Calculated properties

Pca2₁ Hf0.75Zr0.25O2, stress-free, one quasi-random Hf24Zr8O64 cell, uniform polarization reversal with oxygen crossing the cation planes, through Pbcm by HSE06 on r2SCAN+rVV10 geometries (remark: not checked against measurements) -> switching barrier 190.7 meV per formula unit